First-principles data

RuO4 adsorbed on a full inhibitor layer of butylphosphonic acid (bound by BuPO3H2 → PC4H10O3* + ½ H2; 5.4 per nm²), less one molecule per cell, on bare Cu(111) slab (1.48 nm² of surface per supercell) was studied in r2SCAN+rVV10 (remark: it binds more strongly between the inhibitors; the adsorbed precursor is ionized, so this holds only at about one per cell; the reference layer relaxed to a lower form), where its nearest-neighbour distance from the molecule's O to inhibitor H equals 2.40 Å, its precursor Ru height above the top non-hydrogen atom of the undisturbed layer equals 0.9 Å and its Bader net charge of the adsorbate equals -0.46 e.